Computed values

* O adsorbed on clean TiN(100), coverage 8.4 nm⁻², A = 0.71 nm² per surface cell: r2SCAN+rVV10 (remark: a rebuilt layer, which a real surface needn't reach; the slab may be too thin) work function (WF) 5.39 eV, work function change upon surface modification 2.59 eV
* CH<sub>3</sub>CH(CH<sub>2</sub>)CH<sub>3</sub> overlayer on IrAl(110) with both Al and Ir exposed, lateral cell area: 1.02 nm²: rev-vdW-DF2 work function for an areal density of 1.0 adsorbates per nm² 4.78 eV, average net Bader charge on each adsorbate at 1.0 nm^-2 -0.17 e, work function for an areal density of 2.0 adsorbates per nm² 4.46 eV, average net Bader charge on each adsorbate at 2.0 nm^-2 -0.19 e, work function for an areal density of 2.9 adsorbates per nm² 4.36 eV, average net Bader charge on each adsorbate at 2.9 nm^-2 -0.19 e
* CH<sub>3</sub> adsorbed on Mo(321), lateral cell area: 1.11 nm²: rev-vdW-DF2 work function for an areal density of 10.8 adsorbates per nm² 3.78 eV, average net Bader charge on each adsorbate at 10.8 nm^-2 -0.50 e
* one indium atom on a free-standing graphene sheet with a single carbon vacancy, as adsorbed, periodic sheet model with 71 atoms: r2SCAN+rVV10 E<sub>vac</sub> − E<sub>F</sub> on the atom's side 4.26 eV
* atomic silicon overlayer on the ruthenium (10-15) surface, lateral cell area: 1.35 nm²: rev-vdW-DF2 (remark: the surface itself rearranges; at best metastable in rev-vdW-DF2) work function for an areal density of 17.7 adsorbates per nm² 4.59 eV, average net Bader charge on each adsorbate at 17.7 nm^-2 0.27 e
* Al<sub>3</sub>Sc (#221), freestanding nanowire (growth direction [100], diameter 0.92 nm), 16 atoms per unit cell, composition Al<sub>12</sub>Sc<sub>4</sub>: r²SCAN (remark: this method missed its lab check on elements' work functions) WF 3.74 eV
* Au (#225), freestanding nanowire (growth direction [111], diameter 1.47 nm), 69 atoms in one repeat length: RPBE on rescaled r2SCAN geometries (remark: this method missed its lab check on elements' work functions) WF 4.80 eV
* RhAl (#221), freestanding nanowire (growth direction [100], diameter 1.84 nm), 60 atoms per unit cell, composition Al<sub>30</sub>Rh<sub>30</sub>: r²SCAN (remark: this method missed its lab check on elements' work functions) WF 4.18 eV